First-principles data

We ran derived from the study of a defect (r2SCAN, against HSE06's band edges), and from the study of self-trapping (r2SCAN, with the carrier's self-interaction removed) on orthorhombic Ba3HfO5 [Amm2, no. 38] and found that its energy cost of replacing a hole with a proton is -1.28 eV.